Computed values

r2SCAN+rVV10 run on gaseous germanium tetrachloride (GeCl4), Cl atom (bonded to Ge; one of 4 alike), free molecule finished: Cl–Ge bond length = 2.11 Å
r2SCAN+rVV10 run on (111) face of germanium whose topmost atoms each carry a single chlorine atom, surface Cl atom (bonded to Ge; level with the surface's top heavy atom; one of 9 alike) finished: Cl–Ge bond length = 2.15 Å
r2SCAN+rVV10 run on pristine NiAl (110) facet, Cl atom (in Cl3Ge; bonded to Ge, and to Al of the surface; one of 2 alike) of reacted GeCl4 (split into Cl3Ge (on Al and Ni) and Cl (on Al and Ni)), 1.08 nm⁻² coverage (remark: other products may be lower) finished: Cl–Ge bond length = 2.31 Å, chlorine–aluminum bond distance to the surface = 2.58 Å, height z (z = 0 at the top heavy atom of the adsorbate-free surface) = 2.6 Å
r2SCAN+rVV10 run on bare NiSi(010), in the setting Pnma, whose b is the shortest axis, Cl atom (in Cl2Ge; bonded to Ge) of reacted GeCl4 (split into Cl3Ge (on Ni and Si) and Cl (on Si)), coverage 0.89 per nm² (remark: the thin slab distorts; the surface is metastable, as it has a lower form; other products may be lower) finished: Cl–Ge bond length = 2.16 Å, height z (z = 0 at the top heavy atom of the adsorbate-free surface) = 4.2 Å